{"compound": "Y3FeIn2Al3", "space_group": "P-62m", "method": "r²SCAN", "plasma energy [eV]": 1.80, "rms electron group velocity at EF [×10⁵ m/s]": 3.10, "electrical resistivity times electron MFP [×10⁻¹⁶ Ω m²]": 49.5, "minimum plasma frequency [eV]": 1.77, "maximum plasma frequency [eV]": 1.87, "electrical resistivity times electron mean free path (ρ·λ) for transport along the best axis [×10⁻¹⁶ Ω m²]": 44.1}
{"compound": "triclinic Mg7Ga2Al2", "space_group": "P-1, #2", "method": "r²SCAN", "plasma energy [eV]": 5.13, "rms electron group velocity at EF [×10⁵ m/s]": 7.81, "electrical resistivity times electron MFP [×10⁻¹⁶ Ω m²]": 15.5, "minimum plasma frequency [eV]": 4.73, "maximum plasma frequency [eV]": 5.61, "electrical resistivity times electron mean free path (ρ·λ) for transport along the best axis [×10⁻¹⁶ Ω m²]": 13.6}
{"compound": "MnFe3", "space_group": "I4/mmm", "method": "r²SCAN", "plasma energy [eV]": 3.50, "rms electron group velocity at EF [×10⁵ m/s]": 3.68, "electrical resistivity times electron MFP [×10⁻¹⁶ Ω m²]": 17.2, "minimum plasma frequency [eV]": 3.12, "maximum plasma frequency [eV]": 3.67, "electrical resistivity times electron mean free path (ρ·λ) for transport along the best axis [×10⁻¹⁶ Ω m²]": 15.6}
{"compound": "orthorhombic MnRhPtCu", "space_group": "Pmmm, #47", "method": "r²SCAN", "plasma energy [eV]": 4.34, "rms electron group velocity at EF [×10⁵ m/s]": 3.91, "electrical resistivity times electron MFP [×10⁻¹⁶ Ω m²]": 11.4, "minimum plasma frequency [eV]": 3.79, "maximum plasma frequency [eV]": 4.84, "electrical resistivity times electron mean free path (ρ·λ) for transport along the best axis [×10⁻¹⁶ Ω m²]": 9.13}
{"compound": "rhombohedral Sc4CoNi2Zn", "space_group": "R-3m, #166", "method": "r²SCAN", "plasma energy [eV]": 2.61, "rms electron group velocity at EF [×10⁵ m/s]": 2.78, "electrical resistivity times electron MFP [×10⁻¹⁶ Ω m²]": 21.2, "minimum plasma frequency [eV]": 2.00, "maximum plasma frequency [eV]": 2.87, "electrical resistivity times electron mean free path (ρ·λ) for transport along the best axis [×10⁻¹⁶ Ω m²]": 17.5}
{"compound": "monoclinic CaGeSi", "space_group": "C2/m, #12", "method": "r²SCAN", "plasma energy [eV]": 1.96, "rms electron group velocity at EF [×10⁵ m/s]": 4.32, "electrical resistivity times electron MFP [×10⁻¹⁶ Ω m²]": 64.6, "minimum plasma frequency [eV]": 1.69, "maximum plasma frequency [eV]": 2.39, "electrical resistivity times electron mean free path (ρ·λ) for transport along the best axis [×10⁻¹⁶ Ω m²]": 52.4}
{"compound": "monoclinic Y2Sc3Sb2", "space_group": "C2/m, #12", "method": "r²SCAN+rVV10", "plasma energy [eV]": 1.59, "rms electron group velocity at EF [×10⁵ m/s]": 2.15, "electrical resistivity times electron MFP [×10⁻¹⁶ Ω m²]": 44.7, "minimum plasma frequency [eV]": 0.86, "maximum plasma frequency [eV]": 2.24, "electrical resistivity times electron mean free path (ρ·λ) for transport along the best axis [×10⁻¹⁶ Ω m²]": 23.6}
{"compound": "orthorhombic Mn2Co3Zn", "space_group": "Cmmm, #65", "method": "r²SCAN", "plasma energy [eV]": 4.40, "rms electron group velocity at EF [×10⁵ m/s]": 3.46, "electrical resistivity times electron MFP [×10⁻¹⁶ Ω m²]": 10.6, "minimum plasma frequency [eV]": 4.00, "maximum plasma frequency [eV]": 4.92, "electrical resistivity times electron mean free path (ρ·λ) for transport along the best axis [×10⁻¹⁶ Ω m²]": 8.04}